DFT results

## bare ruthenium(0001) versus amorphous SiO2, OH coverage 4.1 nm⁻², initial uptake of (diisopropylamino)silane after the inhibitor aniline (100 Pa; a full layer wherever it stays), p_precursor = 10 Pa
transition-state theory on rev-vdW-DF2//r2SCAN+rVV10 (no better than guessing on published processes) results
remark: this method missed its lab check on sticking probabilities; first steps on ideal surfaces, not a film's selectivity; one patch of a glass that a learned potential made; the reference surface relaxed to a lower form; the slab has a lower form; this approach missed its lab check on selectivity; uptake on Ru(0001) may be too high
lg of the substrate-to-substrate uptake rate ratio, Ru(0001) divided by SiO2, T = 150 °C: 0.1
lg of the substrate-to-substrate uptake rate ratio, Ru(0001) divided by SiO2, T = 250 °C: 1.0
lg of the substrate-to-substrate uptake rate ratio, Ru(0001) divided by SiO2, T = 350 °C: 1.9